Sc3CoAg2 (space group Cmmm), neutral Sc vacancy (14-fold site), periodic cell with 36 atoms by GGA-PBEsol -> near-Fermi-level density of states (DOS, window half-width ≈ 0.4 eV) 0.753 states/eV per atom
SrAg2GeSi(1 0 0) surface (space group I4mm), t_film = 6.6 Å by r2SCAN meta-GGA -> near-Fermi-level density of states (DOS, window half-width ≈ 0.2 eV) 0.357 states/eV per atom
La8Rh5Co (space group I-4), Rh-site Ru (site 1 of 2), 1 out of 10 by HSE12 -> near-Fermi-level density of states (DOS, window half-width ≈ 0.4 eV) 0.423 states/eV per atom
MgPtPdAu (space group Pmmm) by GGA-PBEsol -> near-Fermi-level density of states (DOS, window half-width ≈ 0.4 eV) 0.613 states/eV per atom
VMo2TaS8 (space group Pmm2), Mo-site In (site 2 of 2), 1 out of 4 by DFT-LDA -> near-Fermi-level density of states (DOS, window half-width ≈ 0.4 eV) 0.546 states/eV per atom
IrPd3(1 0 0) surface (space group I4/mmm), t_film = 7.8 Å by DFT-LDA -> near-Fermi-level density of states (DOS, window half-width ≈ 0.2 eV) 1.593 states/eV per atom
RbVOBr4 (space group C2) by HISS -> computed gap between the highest occupied and lowest unoccupied levels 2.492 eV
BaZrAs2O8 (space group C2/m), Ba-site Sr, 1 out of 4 by r2SCAN+D3(BJ)-ATM (remark: doubtful: it includes the strain energy of another functional's geometry) -> ΔE_sub 0.28 eV
MgZrSb (space group P4/nmm), (100) surface, 10.8 Å film by HSE06 hybrid DFT -> near-Fermi-level density of states (DOS, window half-width ≈ 0.2 eV) 0.335 states/eV per atom
β-gallium(II) sulfide, Ga-site Fe, 1 out of 16 by HSE06 hybrid DFT -> computed gap between the highest occupied and lowest unoccupied levels 0.933 eV, total magnetization of the cell 5 μB, largest atomic spin magnetic moment 3.738 μB
Ba2Au3Zn4Ge (space group P-4m2), neutral Zn vacancy (site 2 of 3), 30-atom cell, from the pure elements by r2SCAN meta-GGA -> ΔEf 0.58 eV
magnesium polonide (space group F-43m) by GGA-PBEsol -> volume 36.5 Å3/atom
BaAg2In2(1 0 0) surface (space group P4/nmm), t_film = 4.8 Å by r2SCAN+SOC (remark: doubtful: the cells may differ in a second way, such as a distortion that only some of them made, so their differences needn't come from the stated change) -> electron work function 3.49 eV
GaAlBAs3 (space group Imm2), neutral As vacancy (next to 2 Al and 2 Ga), periodic cell with 54 atoms by r2SCAN meta-GGA -> average outward relaxation of the first-neighbor shell around the defect -0.360 Å, maximum change in position of a host atom 0.516 Å
TaNbMoP3 (space group Amm2), Nb-site Zr, 1 out of 5 by GGA-PBEsol -> near-Fermi-level density of states (DOS, window half-width ≈ 0.4 eV) 0.284 states/eV per atom
Cu2CdSiS4 (space group Pmn21), Ga substituting for Si, 1 in 4 by r2SCAN meta-GGA -> unit-cell parameter a 7.609 Å, b-axis lattice constant 6.487 Å, lattice constant c 6.264 Å, average nearest-neighbor distance at the 4-coordinate dopant site 2.270 Å, volumetric strain based on volume per atom 1.109 %